First-principles data

Within ωB97M(2)//PBE0-D3(BJ), the gas-phase reaction Zr(OtBu)4 → Zr(OH)(OtBu)3 + Me2C=CH2 (remark: not checked against measurements) is found to have an enthalpy change of the reaction at 298 K of 78.4 kJ mol⁻¹. Within RPBE//PBE0-D3(BJ), the gas-phase reaction CH3C(O)CHCO → OCCHCO + CH3 (remark: not checked against measurements) is found to have a molar reaction enthalpy at 298 K of 297.9 kJ mol⁻¹. the gas-phase reaction cyclo[C(CCH)CHCHCHCHCH] → cyclo[C(CCH)CHCCHCHCH] + H was studied in rev-vdW-DF2//PBE0-D3(BJ), where its molar reaction enthalpy at 298 K equals 465.2 kJ mol⁻¹. Within CCSD(T)//ωB97X-D3(BJ), the gas-phase conversion of SiBr4 to SiH3SiBr3 via silylation by Si2H6 with release of SiH3Br (remark: not checked against measurements) is found to have a ΔH of reaction at 298 K of -12.5 kJ mol⁻¹. Within ωB97M-V//PBE0-D3(BJ), the gas-phase reaction SnCl3(NHEt) → SnHCl3 + HN=CHMe (remark: not checked against measurements) is found to have an enthalpy change of the reaction at 298 K of 93.7 kJ mol⁻¹, a Gibbs free energy of reaction at 298 K and 1 bar of 45 kJ mol⁻¹, a Gibbs free energy of reaction at 500 K and 1 bar of 10 kJ mol⁻¹ and a Gibbs free energy of reaction at 700 K and 1 bar of -25 kJ mol⁻¹. gas-phase H2 activation by RhCl3 through oxidative addition to yield RhH2Cl3 was studied in r2SCAN-D4//ωB97X-D3(BJ) (remark: the same calculation in ωB97M-V missed its lab check on transition metals' reaction enthalpies; a ground state's spin is unsure; a species has a lower, rearranged form; the bond is only partly broken in the product), where its ΔH of reaction at 298 K equals -19.2 kJ mol⁻¹. the gas-phase reaction InI3 + H2O → InI2(OH) + HI was studied in ωB97M-V//PBE0-D3(BJ) (remark: not checked against measurements), where its enthalpy change of the reaction at 298 K equals 109.6 kJ mol⁻¹, its Gibbs free energy of reaction at 298 K and 1 bar equals 105 kJ mol⁻¹, its Gibbs free energy of reaction at 500 K and 1 bar equals 100 kJ mol⁻¹ and its Gibbs free energy of reaction at 700 K and 1 bar equals 95 kJ mol⁻¹. Within ωB97M-V//PBE0-D3(BJ), the gas-phase reaction SbH2(iBu) → SbH3 + Me2C=CH2 (remark: not checked against measurements) is found to have an enthalpy change of the reaction at 298 K of 79.7 kJ mol⁻¹, a Gibbs free energy of reaction at 298 K and 1 bar of 36 kJ mol⁻¹, a Gibbs free energy of reaction at 500 K and 1 bar of 5 kJ mol⁻¹ and a Gibbs free energy of reaction at 700 K and 1 bar of -25 kJ mol⁻¹. Within optB88-vdW//PBE0-D3(BJ), the gas-phase reaction Ru(PF3)5 → Ru(PF3)4 + PF3 (remark: the same calculation in ωB97M-V missed its lab check) is found to have a molar reaction enthalpy at 298 K of 149.1 kJ mol⁻¹. the gas-phase reaction RuO4 + HOSiH2OSiH2OH → RuO3(OSiH2OSiH2OH)(OH) (second reactant: a molecular model of a pair of neighbouring silanols; surface modeled: silica) was studied in PW6B95-D3(BJ)//ωB97X-D3(BJ) (ωB97X-V for some structures) (remark: not checked against measurements; the new group bends back onto the metal, which a surface may not allow; a species has a lower, rearranged form), where its ΔH of reaction at 298 K equals 80.3 kJ mol⁻¹. Within ωB97M(2)//PBE0-D3(BJ), the gas-phase reaction TeH(NMe2) → TeH2 + MeN=CH2 (remark: not checked against measurements) is found to have an enthalpy change of the reaction at 298 K of 43.4 kJ mol⁻¹. Within RPBE//PBE0-D3(BJ), the gas-phase reaction Ru(EtCp)(dmpd) → Ru(EtCp) + dmpd (dmpd: 2,4-dimethylpentadienyl) (remark: not checked against measurements) is found to have a molar reaction enthalpy at 298 K of 412.6 kJ mol⁻¹. gas-phase NH3 activation by RhCl(PF3)2 through oxidative addition to yield RhH(NH2)Cl(PF3)2 was studied in r2SCAN-D4//ωB97X-D3(BJ) (remark: the same calculation in ωB97M-V missed its lab check on transition metals' reaction enthalpies), where its ΔH of reaction at 298 K equals -8.2 kJ mol⁻¹. the gas-phase reaction CH2NCCH → CHCNCH + H was studied in PBE0-D3(BJ), where its molar reaction enthalpy at 298 K equals 401.6 kJ mol⁻¹ and its ΔS at 298 K and 1 bar equals 119 J/(mol K). the gas-phase reaction AlH2(OEt) → AlH3 + MeCHO was studied in ωB97M(2)//PBE0-D3(BJ) (remark: not checked against measurements), where its enthalpy change of the reaction at 298 K equals 198.0 kJ mol⁻¹. the gas-phase conversion of Ga(CH3)3 to Ga(SiH3)(CH3)2 via silylation by SiH4 with release of CH4 was studied in CCSD(T)//ωB97X-D3(BJ) (remark: not checked against measurements), where its ΔH of reaction at 298 K equals -21.6 kJ mol⁻¹. Within r2SCAN-D4//ωB97X-D3(BJ), the gas-phase ligand exchange Cu(iPr-amd) + SiH2Cl2 → CuCl + SiH2ClN(C(CH3)(NCH(CH3)2))(CH(CH3)2) (iPr-amd: N,N'-diisopropylacetamidinate) (remark: not checked against measurements) is found to have a ΔH of reaction at 298 K of -35.8 kJ mol⁻¹. Within ωB97M(2)//PBE0-D3(BJ), the gas-phase reaction Ru(MeCp)(dmpd) + H2 → Ru(dmpd)H + MeCpH (dmpd: 2,4-dimethylpentadienyl) (remark: not checked against measurements) is found to have an enthalpy change of the reaction at 298 K of 331.4 kJ mol⁻¹. Within PW6B95-D3(BJ)//ωB97X-D3(BJ), the gas-phase reaction WCl5 + SiH(OSiH3)3 → W(Si(OSiH3)3)Cl4 + HCl (second reactant: a molecular model of a hydride; surface modeled: silica) (remark: not checked against measurements; the new group bends back onto the metal, which a surface may not allow; strong spin-orbit coupling is left out) is found to have a ΔH of reaction at 298 K of 52.3 kJ mol⁻¹. Within ωB97M-V//PBE0-D3(BJ), the gas-phase reaction Ir(allyl)(CO)2 + NH3 → Ir(NH2)(CO)2 + propene (remark: not checked against measurements) is found to have an enthalpy change of the reaction at 298 K of 80.8 kJ mol⁻¹, a Gibbs free energy of reaction at 298 K and 1 bar of 72 kJ mol⁻¹, a Gibbs free energy of reaction at 500 K and 1 bar of 64 kJ mol⁻¹ and a Gibbs free energy of reaction at 700 K and 1 bar of 57 kJ mol⁻¹. the gas-phase reaction Se(OEt)2 + H2O → Se(OH)(OEt) + EtOH was studied in CCSD(T)//PBE0-D3(BJ) (remark: not checked against measurements), where its enthalpy change of the reaction at 298 K equals 19.5 kJ mol⁻¹. the gas-phase protolysis Al(CH3CH(CH3)O)(CH3)2 + HI → Al(CH3)2I + CH3CH(CH3)OH was studied in r2SCAN-D4//ωB97X-D3(BJ), where its ΔH of reaction at 298 K equals -13.5 kJ mol⁻¹. Within PW6B95-D3(BJ)//ωB97X-D3(BJ), the gas-phase reaction Hf(CH3)2Cp2 + SiF(OH)(OSiH3)2 → Hf(OSiF(OSiH3)2)(CH3)Cp2 + CH4 (second reactant: a molecular model of a silanol beside a fluoride; surface modeled: silica) (remark: not checked against measurements) is found to have a ΔH of reaction at 298 K of -214.2 kJ mol⁻¹. the gas-phase addition reaction of OsO4 with SiH4 giving OsH(O)3(SiH3O) was studied in r2SCAN-D4//ωB97X-D3(BJ) (remark: not checked against measurements; a species has a lower, rearranged form), where its ΔH of reaction at 298 K equals -4.2 kJ mol⁻¹. Within ωB97M(2)//PBE0-D3(BJ), the gas-phase reaction AlMe2(OiPr) + HF → AlMeF(OiPr) + CH4 is found to have an enthalpy change of the reaction at 298 K of -189.3 kJ mol⁻¹. Within r2SCAN-D4//PBE0-D3(BJ), the gas-phase reaction GeMe4 + NH3 → GeMe3(NH2) + CH4 (remark: not checked against measurements) is found to have an enthalpy change of the reaction at 298 K of -25.7 kJ mol⁻¹. Within r2SCAN-D4//PBE0-D3(BJ), the gas-phase reaction Sb(NEt2)3 + NH3 → Sb(NH2)(NEt2)2 + HNEt2 (remark: not checked against measurements) is found to have an enthalpy change of the reaction at 298 K of -1.5 kJ mol⁻¹. the gas-phase formation of IrH(CO)3 and Al(CH3)2Cl from IrCl(CO)3 and AlH(CH3)2 via ligand exchange was studied in CCSD(T)//ωB97X-D3(BJ) (remark: not checked against measurements), where its ΔH of reaction at 298 K equals -101.2 kJ mol⁻¹. the gas-phase addition reaction of WOCl4 with BH3 giving WH(BH2O)Cl4 was studied in PW6B95-D3(BJ)//ωB97X-D3(BJ) (remark: not checked against measurements; a species has a lower, rearranged form), where its ΔH of reaction at 298 K equals -35.7 kJ mol⁻¹. Within CCSD(T)//ωB97X-D3(BJ), the gas-phase oxidative addition Ir(MeCp) + CH4 → IrH(MeCp)(CH3) (remark: the same calculation in ωB97M-V missed its lab check on transition metals' reaction enthalpies; strong spin-orbit coupling is left out) is found to have a ΔH of reaction at 298 K of -233.1 kJ mol⁻¹. the gas-phase reaction Al(CH3CH(CH3)O)I2 → Al(CH3)I2 + CH3CHO was studied in RPBE//PBE0-D3(BJ) (remark: not checked against measurements), where its molar reaction enthalpy at 298 K equals 109.3 kJ mol⁻¹. Within ωB97M-V//PBE0-D3(BJ), the gas-phase reaction CH2CHI → CH2CH + I is found to have a molar reaction enthalpy at 298 K of 259.7 kJ mol⁻¹.